Calculations on orthorhombic BeCd₂SSe₂ [No. 44] with optPBE-vdW yield a hole conductivity effective mass (directional harmonic mean) of 0.284 m₀.
With WC, we obtain for trigonal Cu₂AlGaO₄ [No. 164] (superlattice, 1/1 stacking) (remark: doubtful) a hole conductivity effective mass (directional harmonic mean) of 2.121 m₀.
With mTASK, we obtain for tetragonal CsNaZn₂As₂ [No. 99] a hole conductivity effective mass (directional harmonic mean) of 0.482 m₀.
Calculations on cubic ScAlO₃ [No. 221] with MS2 yield a hole conductivity effective mass (directional harmonic mean) of 0.664 m₀.
With TPSS, we obtain for chalcopyrite MgSiSb₂ a hole conductivity effective mass (directional harmonic mean) of 0.180 m₀.
With mBJ, we obtain for LiNbO3-type ZnSnO3 [R3c] a hole conductivity effective mass (directional harmonic mean) of 2.502 m₀.
Calculations on Zn2HfSnO6 [R3] (1 + 1 superlattice) with DFT-HSE06 (remark: doubtful) yield a hole conductivity effective mass (directional harmonic mean) of 5.817 m₀.
With DFT-r2SCAN, we obtain for monoclinic Al₂Ga₂Se₃STe₂ [No. 8] (superlattice, 1/1 stacking) a hole conductivity effective mass (directional harmonic mean) of 0.586 m₀.
Calculations on Ba2H2O2BrCl [P3m1] (2 + 2 superlattice) with PBEsol+D3(BJ) (remark: doubtful) yield a hole conductivity effective mass (directional harmonic mean) of 2.119 m₀.
With TASK, we obtain for tetragonal In₂BrCl [No. 123] (superlattice, 1/1 stacking) a hole conductivity effective mass (directional harmonic mean) of 0.311 m₀.
With M11-L, we obtain for monoclinic LaAlTeSe [No. 6] (superlattice, 1/1 stacking) a hole conductivity effective mass (directional harmonic mean) of 0.510 m₀.
With DFT-PBEsol, we obtain for MgYCuAsP [P3m1] (1 + 1 superlattice) (remark: doubtful: the gap is so narrow that the bands may be inverted) a hole conductivity effective mass (directional harmonic mean) of 0.302 m₀.
With DFT-PBEsol, we obtain for monoclinic Ba₂Ca₄SeTe₅ [No. 12] a hole conductivity effective mass (directional harmonic mean) of 0.344 m₀.
With DFT-r2SCAN, we obtain for monoclinic Pb₂Sn₄S₄TeSe [No. 8] (superlattice, 1/1 stacking) a hole conductivity effective mass (directional harmonic mean) of 0.279 m₀.
Calculations on ZnSe with DFT-HSE06 yield a hole conductivity effective mass (directional harmonic mean) of 0.286 m₀. Experiment gives it a hole mass of 0.6 m_e (density-of-states).
With TPSS, we obtain for orthorhombic MgSnO₃ [No. 63] (remark: doubtful) a hole conductivity effective mass (directional harmonic mean) of 2.089 m₀.